First-principles data

[RPBE on rescaled rev-vdW-DF2 geometries] substitutional Si at the Rh site 0.2 Å below the Al/Rh-terminated RhAl(110) surface (remark: the same calculation in rev-vdW-DF2 missed its lab check on pure metals): energy to replace one rhodium atom with silicon using the elemental solids as reservoirs = 1.65 eV, segregation energy relative to the equivalent site 4.3 Å below the surface (negative if this site is favored) = -1.72 eV
[r2SCAN+rVV10] SrTiO3-based perovskite alloy with 6 Y on the Sr sublattice and 6 Al on the Ti sublattice per 8 formula units, one special quasirandom structure relaxed to zero stress, space group Pm, pseudocubic a ≤ b ≤ c (remark: not checked against measurements; omits the quantum motion that keeps real SrTiO3 non-polar; includes local shifts around the defects): average Ti polar off-centering along a = 0.000 Å, average polar displacement of Ti along b = 0.019 Å, polar displacement parallel to c averaged over titanium sites = 0.004 Å, ionic contribution to the polarization based on formal charges = 1.4 μC cm⁻²